DFT results

CH$_4$ on hexagonal La$_2$O$_3$(0001) after fluorination, bearing 15.0 F per square nanometre, molecular adsorption, coverage 0.83 nm⁻² by RPBE-D3//r²SCAN+rVV10 (remark: not checked against measurements; one of several forms of this termination; the surface is metastable, as it has a lower form) → energy of adsorption, negative when adsorption is favorable -0.16 eV
CH$_3$C(CH$_2$)NH$_2$ adsorbed on the NiSi (010) facet terminated by nickel and silicon (b axis shortest, c axis longest) by rev-vdW-DF2 (remark: this method missed its lab check) → E$_{ad}$ (negative = bound) -2.41 eV, formation energy relative to CH$_4$(g), NH$_3$(g) and H$_2$(g) 0.83 eV
SiMe4 adsorbed on fluorinated rutile SnO2(110), with 4.7 terminal F and 4.7 bridging F per nm², molecular adsorption, coverage 0.78 nm⁻² by rev-vdW-DF2//r²SCAN+rVV10 (remark: not checked against measurements; the gap nearly closes, so it's sensitive to the cell and method; depends on the slab's thickness; at best metastable, as a reacted form is lower in r2SCAN+rVV10) → energy of adsorption, negative when adsorption is favorable -0.50 eV
NiCl2 adsorbed on Si-terminated NiSi2(111) precovered with 5.2 CH3 per nm², 1.15 nm² cell by RPBE//rev-vdW-DF2 (remark: the same calculation in rev-vdW-DF2 missed its lab check on clean surfaces; an adsorbed state may be short-lived; it may split as it lands) → E$_{ad}$ (negative = bound) -1.64 eV, ΔE$_{ads}$ relative to the clean surface (positive = weaker adsorption) 0.51 eV
Ru(CO)$_4$ adsorbed on the CH$_3$-precovered Al-terminated RuAl(100) surface (5.6 CH$_3$/nm²), 1.07 nm² surface supercell by rev-vdW-DF2 (remark: this method missed its lab check on clean surfaces; the layer rearranges into a higher form than its reference, and a lower one may exist) → E$_{ad}$ (negative = bound) -1.77 eV
dicobalt hexacarbonyl tert-butylacetylene adsorbed on Si0.5Ge0.5(100), with OH on each dimer's Si and H on its Ge, on alternate sides of the row, coverage 0.41 per nm², intact by ωB97M-V//r²SCAN+rVV10 (remark: not checked against measurements; one random arrangement of the alloy) → energy of adsorption, negative when adsorption is favorable -0.85 eV
HfBr$_4$ adsorbed on HfN(100) exposing both Hf and N atoms by rev-vdW-DF2 (remark: this method missed its lab check) → E$_{ad}$ (negative = bound) -4.48 eV, formation energy relative to Hf(s), HBr(g) and H$_2$(g) -10.00 eV
SiMeCl3 adsorbed on Si(111), with one H on each top Si atom, molecular adsorption, coverage 0.87 nm⁻² by RPBE-D3//r²SCAN+rVV10 (remark: not checked against measurements) → energy of adsorption, negative when adsorption is favorable -0.30 eV
N$_2$O* on Cl-precovered Ru(0001), 5.9 Cl nm⁻², 1.02 nm² surface supercell by r²SCAN+rVV10//rev-vdW-DF2 (remark: the same calculation in rev-vdW-DF2 missed its lab check on clean surfaces) → E$_{ad}$ (negative = bound) -0.79 eV
SiH$_2$I$_2$ on Si-terminated tetragonal WSi$_2$(112) in the presence of preadsorbed chlorine (8.0 × 10¹⁴ atoms/cm²), 1.24 nm² surface supercell by RPBE//rev-vdW-DF2 (remark: the same calculation in rev-vdW-DF2 missed its lab check on clean surfaces; the surface itself rearranges; the layer rearranges into a lower form than its reference; the layer has a lower arrangement that the search missed; may include a further rebuilding of the surface) → E$_{ad}$ (negative = bound) 0.23 eV, ΔE$_{ads}$ relative to the clean surface (positive = weaker adsorption) 0.05 eV
N$_2$O on unpassivated AlN(10-10), molecular adsorption, coverage 1.08 nm⁻² by ωB97M-V//r²SCAN+rVV10 (remark: not checked against measurements) → energy of adsorption, negative when adsorption is favorable -1.93 eV
BHI2* on Mo(111) by optB88-vdW//rev-vdW-DF2 (remark: the same calculation in rev-vdW-DF2 missed its lab check; some starts fell apart, so it may be short-lived) → E$_{ad}$ (negative = bound) -1.24 eV, formation energy relative to HI(g), BH$_3$(g) and H$_2$(g) -2.50 eV
SiH$_3$Cl/Si-terminated NbSi$_2$(10-12) with an Br precoverage of 6.5 nm⁻², 1.53 nm² surface supercell by optB88-vdW//rev-vdW-DF2 (remark: the same calculation in rev-vdW-DF2 missed its lab check on clean surfaces; the surface itself rearranges) → E$_{ad}$ (negative = bound) -0.38 eV
AlI(ads) on Ni$_2$Al$_3$(10-11) with Al termination by RPBE//rev-vdW-DF2 (remark: the same calculation in rev-vdW-DF2 missed its lab check) → E$_{ad}$ (negative = bound) -2.18 eV, formation energy relative to Al(s), HI(g) and H$_2$(g) -1.78 eV
Hf(NMe2)4 adsorbed on 4H-SiC(000-1), with one H on each top C atom, molecular adsorption, coverage 1.02 nm⁻² by r²SCAN+rVV10 (remark: not checked against measurements) → energy of adsorption, negative when adsorption is favorable -0.72 eV
atomic I adsorbed on IrSi(011) (indexed with b < a < c, Si termination) pre-dosed to 8.3 I per nm², 1.57 nm² surface supercell by r²SCAN+rVV10//rev-vdW-DF2 (remark: the same calculation in rev-vdW-DF2 missed its lab check on clean surfaces; the layer rearranges into a higher form than its reference, and a lower one may exist) → E$_{ad}$ (negative = bound) -1.15 eV, ΔE$_{ads}$ relative to the clean surface (positive = weaker adsorption) 1.52 eV
CO on the GaN(0001) surface with three F atoms per four top-layer Ga, molecular adsorption, coverage 0.95 nm⁻² by ωB97M-V//r²SCAN+rVV10 (remark: not checked against measurements; the slab has an unscreened polarization field) → energy of adsorption, negative when adsorption is favorable -0.87 eV
HF* on Ir(100) by rev-vdW-DF2 (remark: this method missed its lab check) → E$_{ad}$ (negative = bound) -0.18 eV
Al(CH$_3$)$_3$ on the Al/Sc-terminated (111) surface of Al$_3$Sc at an initial Br coverage of 7.7 atoms nm⁻², 1.16 nm² surface supercell by r²SCAN+rVV10//rev-vdW-DF2 (remark: the same calculation in rev-vdW-DF2 missed its lab check on clean surfaces) → E$_{ad}$ (negative = bound) -0.50 eV
AsH$_3$ adsorbed on the hydroxylated (-111) surface of monoclinic HfO$_2$ carrying 2.3 terminal OH, 2.3 bridging OH and 2.3 H$_2$O per nm², molecular adsorption, coverage 0.76 nm⁻² by r²SCAN+rVV10 in VASP (remark: not checked against measurements) → energy of adsorption, negative when adsorption is favorable -0.56 eV
HBr on fluorinated bixbyite In$_2$O$_3$(111) (10.1 F/nm²), molecular adsorption, coverage 0.56 nm⁻² by r²SCAN+rVV10 (remark: not checked against measurements; one of several forms of this termination; at best metastable, as a reacted form is lower in r2SCAN+rVV10) → energy of adsorption, negative when adsorption is favorable -0.59 eV
atomic Cl adsorbed on Al-terminated θ-CuAl2(001) precovered with 6.2 C2H5 per nm², 1.46 nm² surface supercell by optB88-vdW//rev-vdW-DF2 (remark: the same calculation in rev-vdW-DF2 missed its lab check on clean surfaces; the surface itself rearranges; the layer has a lower arrangement that the search missed) → E$_{ad}$ (negative = bound) -3.36 eV, ΔE$_{ads}$ relative to the clean surface (positive = weaker adsorption) 0.57 eV
Al(C2H5)3 adsorbed on Al/Ni-terminated NiAl(110) precovered with 1.2 iPr-dad per nm², 1.64 nm² cell, iPr-dad: 1,4-diisopropyl-1,4-diazabutadiene by rev-vdW-DF2 (remark: this method missed its lab check on clean surfaces) → E$_{ad}$ (negative = bound) -1.20 eV
GeH$_4$ + bare rutile TiO$_2$(110) system, molecular adsorption, coverage 0.87 nm⁻² by r²SCAN+rVV10 (remark: not checked against measurements; depends on the slab's thickness; at best metastable, as a reacted form is lower in r2SCAN+rVV10) → energy of adsorption, negative when adsorption is favorable -0.48 eV
adsorbed RhCl3 on RhAl(110) (mixed Al/Rh termination, H precoverage 11.9 nm⁻²), 1.01 nm² cell by RPBE//rev-vdW-DF2 (remark: the same calculation in rev-vdW-DF2 missed its lab check on clean surfaces; it may split as it lands) → E$_{ad}$ (negative = bound) -2.98 eV
Cl* on Si-terminated TaSi$_2$(10-12) pre-covered with 9.2 Cl nm⁻², 1.53 nm² surface supercell by rev-vdW-DF2 (remark: this method missed its lab check on clean surfaces; the surface itself rearranges; the layer rearranges into a higher form than its reference, and a lower one may exist; an adsorbed state may be short-lived; the layer has a lower arrangement that the search missed; may include a further rebuilding of the surface; the layer is metastable) → E$_{ad}$ (negative = bound) -2.52 eV, ΔE$_{ads}$ relative to the clean surface (positive = weaker adsorption) 1.10 eV
acetylacetone (enol) adsorbed on Ge(111), with one H on each top Ge atom, molecular adsorption, coverage 0.80 nm⁻² by RPBE-D3//r²SCAN+rVV10 (remark: not checked against measurements) → energy of adsorption, negative when adsorption is favorable -0.35 eV
SiHI$_3$(ads) on the mixed Mo–Si termination of tetragonal MoSi$_2$(110) by RPBE//rev-vdW-DF2 (remark: the same calculation in rev-vdW-DF2 missed its lab check; some starts fell apart, so it may be short-lived) → E$_{ad}$ (negative = bound) -1.42 eV, formation energy relative to HI(g), SiH$_4$(g) and H$_2$(g) -3.22 eV
Cl/CoSi$_2$(111) (adatom, Si-terminated surface, preadsorbed N(CH$_3$)$_2$ at 3.6 nm⁻²), 1.12 nm² surface supercell by rev-vdW-DF2 (remark: this method missed its lab check on clean surfaces) → E$_{ad}$ (negative = bound) -3.29 eV, ΔE$_{ads}$ relative to the clean surface (positive = weaker adsorption) -0.07 eV
Cl* on Si-terminated Mo$_3$Si(110) pre-covered with 8.9 Cl nm⁻², 1.35 nm² surface supercell by rev-vdW-DF2 (remark: this method missed its lab check on clean surfaces; the layer rearranges into a higher form than its reference, and a lower one may exist) → E$_{ad}$ (negative = bound) -2.15 eV, ΔE$_{ads}$ relative to the clean surface (positive = weaker adsorption) 1.19 eV
hexafluorobutadiene adsorbed on hydroxylated β-Ga2O3(010), with 5.8 terminal OH and 5.8 bridging OH per nm², molecular adsorption, coverage 0.73 nm⁻² by rev-vdW-DF2//r²SCAN+rVV10 (remark: not checked against measurements) → energy of adsorption, negative when adsorption is favorable -0.46 eV
CH$_3$/Al-terminated Al$_3$Ti(110) with an C precoverage of 10.7 nm⁻², 1.4 nm² surface supercell by optB88-vdW//rev-vdW-DF2 (remark: the same calculation in rev-vdW-DF2 missed its lab check on clean surfaces; the surface itself rearranges; the layer rearranges into a lower form than its reference; the layer has a lower arrangement that the search missed; may include a further rebuilding of the surface) → E$_{ad}$ (negative = bound) -2.97 eV, ΔE$_{ads}$ relative to the clean surface (positive = weaker adsorption) -1.02 eV